Crystal & Symmetry & Method & Remark & Volume [Å³ per atom] \\
\hline
GaInZrTi & P4mm & SevenNet-l3i5 (machine-learned potential) & doubtful: it relaxed to a cell whose proportions differ from the given one's by over 8% & 19.1 \\